Computed values

compound, symmetry, system, method, result
AlGaO₃, R-3, -, r²SCAN, shear modulus 127 GPa; Young's modulus 325 GPa
CoLuB₄, Cmmm, -, r²SCAN, shear modulus 187.5 GPa; Young's modulus 441 GPa
ZnBe₅Zr₃, Amm2, -, r²SCAN, shear modulus 91.8 GPa; Young's modulus 220 GPa
LaAgSn, P63mc, -, r²SCAN, shear modulus 37 GPa; Young's modulus 93 GPa
aluminum orthoborate (AlBO₃), C2/c, -, PBE, shear modulus 169 GPa; Young's modulus 410 GPa
samarium chromite (SmCrO₃), Pnma, -, PBE, shear modulus 89 GPa; Young's modulus 230 GPa
TaWB2O8, I-4m2, -, r²SCAN, shear modulus 154 GPa; Young's modulus 393 GPa
Ti2TcCu, Fm-3m, -, r²SCAN, shear modulus 59 GPa; Young's modulus 160 GPa
VMgO₃, P-1, ISPIN = 1, PBE, shear modulus 79 GPa; Young's modulus 201 GPa
CsP₂ON₃, Imma, -, r²SCAN+rVV10, shear modulus 75 GPa
TlTiNbO5, P21/m, -, r²SCAN+rVV10, shear modulus 23 GPa; Young's modulus 62 GPa
half-Heusler BiNiZr, -, -, r²SCAN, shear modulus 44 GPa; Young's modulus 116 GPa
orthorhombic cesium calcium iodide, -, -, r²SCAN+rVV10, shear modulus 8 GPa; Young's modulus 20 GPa
BaSrHg2O4, R-3m, -, r²SCAN, shear modulus 12 GPa; Young's modulus 33 GPa
SnCuLa, P6₃/mmc, -, r²SCAN, shear modulus 43 GPa; Young's modulus 108 GPa
Ba2PbPtO6, Fm-3m, -, PBE, shear modulus 51.9 GPa; Young's modulus 130 GPa
CuAl2-type dichromium boride, -, -, PBE, shear modulus 187 GPa; Young's modulus 463 GPa
InHgPd₂, P4/mmm, -, r²SCAN, shear modulus 25 GPa; Young's modulus 71 GPa
NiSb2O6, P42/mnm, -, r²SCAN, shear modulus 102 GPa; Young's modulus 262 GPa
PbAu₂Ca₂, P4/mbm, -, r²SCAN, shear modulus 23 GPa; Young's modulus 61 GPa
Rh₄ZrY₃, P4/mmm, -, r²SCAN, shear modulus 32.2 GPa; Young's modulus 89 GPa
WTlF₆, R-3, -, r²SCAN+rVV10, shear modulus 11 GPa; Young's modulus 29 GPa
Ni₃W₂B, P6₃/mmc, -, r²SCAN, shear modulus 123 GPa; Young's modulus 324 GPa
Tc₃U₃Th₄, P6₃mc, -, r²SCAN, shear modulus 25 GPa; Young's modulus 67 GPa